First-principles data

1. La6GeSe5 (C2/m): GGA-PBEsol (remark: without LO-TO splitting) ω_max(Γ) 181 1/cm
2. MgAu2ZnAl (P3m1): DFT-LDA density of electronic states g(E) within roughly 0.2 eV on either side of the Fermi level 0.255 states/eV per atom